First-principles data

| Crystal | Case | Method | Remark | Result |
|---|---|---|---|---|
| elementary step Al(CH3CH(CH2)CH3)2Cl* → Al(CH3CH(CH2)CH3)2* + Cl* over the Al–Ir-terminated (110) surface of IrAl | - | rev-vdW-DF2 | this method missed its lab check; the saddle has no imaginary mode on a rigid slab; the saddle is mainly another motion than the bond's breaking | E_TS − E(gas-phase reactant) -2.07 eV |
| baddeleyite-type HfO2 | point defect Co_Hf, charge -1, spin 2, about C1 symmetry, nucleus: Co with 5 O at 1.92 to 2.26 Å, part of the defect and with the most spin | DD-PBE0 on HSE06 geometries | not checked against measurements; the sign means little, as η is near 1 | quadrupolar coupling constant C_Q of ⁵⁹Co 181 MHz |
| alpha-quartz SiO2 | point defect N_O, charge +1, spin 1, about C1 symmetry, nucleus: O with 2 Si at 1.59 to 1.63 Å, 2.57 Å from the atom with the most spin | PBEsol on HSE06 geometries | HSE06, which gave the structure, may spread the hole too far | ¹⁷O A_iso -9.73 MHz; ¹⁷O anisotropic hfi parameter (A∥ − a)/2 -5.31 MHz; ¹⁷O quadrupolar coupling constant C_Q -4.45 MHz; atomic spin population (Voronoi partitioning) 0.074 electrons |
| clean C(100)-(2×1) surface of diamond, with symmetric dimers, after uptake of 4.0 F atoms/nm² | reaction 1/2 F2(g) → F(surface), 1.01 nm² cell | rev-vdW-DF2//r²SCAN+rVV10 | r2SCAN+rVV10 missed its lab check on metals; r2SCAN+rVV10's magnetism here may be an artefact | mean ΔE_rxn from zero up to this coverage -3.77 eV; avg. reaction energy, initial coverage 2.0 nm⁻², final coverage as stated -3.77 eV |